Calculated properties

potassium lithium aluminum oxide K<sub>8</sub>Li<sub>31</sub>Al<sub>8</sub>O<sub>32</sub> (P1) / r2SCAN (remark: the magnetic order is undecided) / highest magnetic moment on any atom 0.48 μB / magnetisation μ<sub>0M</sub> 0.01 T / magnetic energy difference ΔE = E<sub>other</sub> − E<sub>FM</sub> (lowest-energy other order) 0.0 meV per magnetic atom
triclinic Mo<sub>2</sub>GdKO<sub>8</sub> / r2SCAN (remark: the magnetic order is undecided) / highest magnetic moment on any atom 6.87 μB / magnetisation μ<sub>0M</sub> 0.00 T / magnetic energy difference ΔE = E<sub>other</sub> − E<sub>FM</sub> (lowest-energy other order) 0.0 meV per magnetic atom
scandium nickel silicide ScNi<sub>3</sub>Si<sub>2</sub> (C2/m) / r2SCAN (remark: the magnetic order is undecided) / highest magnetic moment on any atom 0.18 μB / magnetisation μ<sub>0M</sub> 0.04 T / spin polarization ratio at the Fermi energy (absolute value) 6 % / magnetic energy difference ΔE = E<sub>other</sub> − E<sub>FM</sub> (lowest-energy other order) 2 meV per magnetic atom
potassium copper fluoride K<sub>2</sub>CuF<sub>4</sub> (Cmce) / r2SCAN+U+rVV10 (remark: the magnetic order is undecided) / highest magnetic moment on any atom 0.79 μB / magnetisation μ<sub>0M</sub> 0.11 T / magnetic energy difference ΔE = E<sub>other</sub> − E<sub>FM</sub> (lowest-energy other order) 0.0 meV per magnetic atom